Crystal, System, Functional, Remark, Decadic logarithm of the uptake rate ratio r(Si₃N₄)/r(SiO₂) at 150 °C, Decadic logarithm of the uptake rate ratio r(Si₃N₄)/r(SiO₂) at 250 °C, Decadic logarithm of the uptake rate ratio r(Si₃N₄)/r(SiO₂) at 350 °C
amorphous Si3N4 with 4.3 NH2 and 4.3 NH per nm² versus amorphous SiO2 with 4.1 OH per nm², "initial uptake of tetrakis(dimethylamido)molybdenum with no inhibitor, precursor at 10 Pa", transition-state theory on rev-vdW-DF2//r²SCAN+rVV10 (no better than guessing on published processes), "this method missed its lab check on sticking probabilities; first steps on ideal surfaces, not a film's selectivity; one patch of a glass that a learned potential made; the reference surface relaxed to a lower form; the slab has a lower form; this approach missed its lab check on selectivity; uptake on SiO2 may be too high", -7.3, -7.2, -7.1